First-principles data

Calculations on the removal of one fluorine atom from an isolated NbF$_{5}$(PH$_{3}$) molecule to leave NbF$_{4}$(PH$_{3}$) with PBE0-D3(BJ)//ωB97X-D3(BJ) (remark: not checked against measurements) yield a bond cleavage energy at 0 K of 5.17 eV.
Calculations on bond scission in a free Si(SH)$_{4}$ molecule to form Si(SH)$_{3}$ and SH with r²SCAN-D4//ωB97X-D3(BJ) (remark: not checked against measurements) yield a bond cleavage energy at 0 K of 3.50 eV.
With PBE0-D3(BJ)//ωB97X-D3(BJ), we obtain for the gas-phase dissociation NiBr(NH2) → NiBr + NH2 (remark: not checked against measurements) a bond cleavage energy at 0 K of 3.07 eV.
With CCSD(T)//ωB97X-D3(BJ), we obtain for the gas-phase dissociation SiMe(OEt)2 → Si(OEt)2 + CH3 (remark: not checked against measurements) a bond cleavage energy at 0 K of 1.67 eV.
Calculations on the gas-phase dissociation Ni(C2H4)(CO) → Ni(C2H4) + CO with r²SCAN-D4//ωB97X-D3(BJ) (remark: not checked against measurements) yield a bond cleavage energy at 0 K of 2.48 eV.
Calculations on the gas-phase dissociation triaz → (CH3)2CHNNNC(CH3)2 + H (parent molecule: the neutral radical of the 1,3-diisopropyltriazenido ligand) with B2GP-PLYP-D3(BJ)//ωB97X-D3(BJ) (remark: not checked against measurements) yield a bond cleavage energy at 0 K of 1.33 eV.
Calculations on the removal of one chlorine atom from an isolated TeCl$_{2}$ molecule to leave TeCl with CCSD(T)//ωB97X-D3(BJ) (remark: not checked against measurements) yield a bond cleavage energy at 0 K of 2.50 eV.
Calculations on the removal of one fluorine atom from an isolated WHF$_{4}$ molecule to leave WHF$_{3}$ with B2GP-PLYP-D3(BJ)//ωB97X-D3(BJ) (remark: not checked against measurements) yield a bond cleavage energy at 0 K of 4.93 eV.
With CCSD(T)//ωB97X-D3(BJ), we obtain for the gas-phase dissociation ZrCpF → ZrCp + F (remark: not checked against measurements; a ground state's spin is unsure) a bond cleavage energy at 0 K of 7.00 eV.
With PBE0-D3(BJ)//ωB97X-D3(BJ), we obtain for the gas-phase dissociation RhCp(CO)(CNMe) → RhCp(CO) + CNMe (CNMe: methyl isocyanide) (remark: not checked against measurements; a ground state's spin is unsure) a bond cleavage energy at 0 K of 2.47 eV.
With CCSD(T)//ωB97X-D3(BJ), we obtain for the gas-phase dissociation SiH2(NMe2)2 → SiH2(NMe2) + NMe2 (remark: not checked against measurements) a bond cleavage energy at 0 K of 4.01 eV.
Calculations on the gas-phase dissociation SiMe3F → SiMe2F + CH3 with ωB97M-V//ωB97X-D3(BJ) (remark: not checked against measurements) yield a bond cleavage energy at 0 K of 4.13 eV.
Calculations on the gas-phase dissociation [AlMe2(OiPr)]2 → AlMe2(OiPr) + AlMe2(OiPr) with PBE0-D3(BJ)//ωB97X-D3(BJ) (remark: not checked against measurements) yield a bond cleavage energy at 0 K of 2.59 eV.
Calculations on the gas-phase dissociation AlH(OtBu) → AlH + OtBu with r²SCAN-D4//ωB97X-D3(BJ) (remark: not checked against measurements) yield a bond cleavage energy at 0 K of 3.66 eV.
With PBE0-D3(BJ)//ωB97X-D3(BJ), we obtain for the removal of one hydrogen atom from an isolated RhH(PF$_{3}$)$_{4}$ molecule to leave Rh(PF$_{3}$)$_{4}$ (remark: not checked against measurements) a bond cleavage energy at 0 K of 3.09 eV.
Calculations on the gas-phase dissociation AlMe2(NMe3) → AlMe(NMe3) + CH3 with CCSD(T)//ωB97X-D3(BJ) (remark: not checked against measurements) yield a bond cleavage energy at 0 K of 2.31 eV.
Calculations on the gas-phase dissociation ZrCl3(NHtBu) → ZrCl3 + NHtBu with PBE0-D3(BJ)//ωB97X-D3(BJ) (remark: not checked against measurements) yield a bond cleavage energy at 0 K of 4.08 eV.
Calculations on the gas-phase dissociation ZnMe(CH2Ph) → ZnMe + CH2Ph with PBE0-D3(BJ)//ωB97X-D3(BJ) (remark: not checked against measurements) yield a bond cleavage energy at 0 K of 2.49 eV.
With r²SCAN-D4//ωB97X-D3(BJ), we obtain for the gas-phase dissociation GeHI3 → GeHI2 + I (remark: not checked against measurements) a bond cleavage energy at 0 K of 2.43 eV.
Calculations on the gas-phase dissociation SiCpF → SiF + Cp with CCSD(T)//ωB97X-D3(BJ) (remark: not checked against measurements) yield a bond cleavage energy at 0 K of 3.26 eV.
Calculations on the gas-phase dissociation Si(OMe)3(StBu) → Si(OMe)2(StBu) + OCH3 with B2GP-PLYP-D3(BJ)//ωB97X-D3(BJ) (remark: not checked against measurements) yield a bond cleavage energy at 0 K of 5.16 eV.
With r²SCAN-D4//ωB97X-D3(BJ), we obtain for the P + NH$_{2}$ dissociation channel of the isolated P(NH$_{2}$) molecule (remark: not checked against measurements; a ground state's spin is unsure) a bond cleavage energy at 0 K of 3.11 eV.
With ωB97M-V//ωB97X-D3(BJ), we obtain for the gas-phase dissociation ZrH → Zr + H (remark: not checked against measurements; a ground state's spin is unsure; an atom's spin-orbit lowering may be too small) a bond cleavage energy at 0 K of 2.50 eV.
With B2GP-PLYP-D3(BJ)//ωB97X-D3(BJ), we obtain for the gas-phase dissociation ZrMeF → ZrMe + F (remark: not checked against measurements; a ground state's spin is unsure; spin-contaminated) a bond cleavage energy at 0 K of 6.73 eV.